First-principles data

With HSE06, we obtain for La6N2O2Se3S (space group Cm) (remark: doubtful: it includes the strain energy of another functional's geometry) a ΔH_mix relative to La₃NOS₂ (C2/m) and La₃NOSe₂ (C2/m) of 7.364 meV per atom. With r2SCAN+D3(BJ)-ATM, we obtain for La₆N₂O₂SeS₃ (space group Cm) (remark: doubtful: it includes the strain energy of another functional's geometry) a ΔH_mix relative to La₃NOS₂ (C2/m) and La₃NOSe₂ (C2/m) of 9.420 meV per atom.